DFT results

When MnSn2TeO8 [Cmmm] is calculated with r2SCAN+U, the Te–O nearest-neighbor distance is 1.92 angstrom, the Sn–O nearest-neighbor distance is 2.03 angstrom and the Mn–O nearest-neighbor distance is 2.05 angstrom.

We ran DFT-r2SCAN on BaMg8Ag4 [I4/mmm, #139] and found that its shortest Ag–Ag bond length is 2.84 angstrom, its Mg–Ag nearest-neighbor distance is 2.90 angstrom, its shortest Mg–Mg bond length is 3.02 angstrom and its Ba–Mg nearest-neighbor distance is 3.52 angstrom.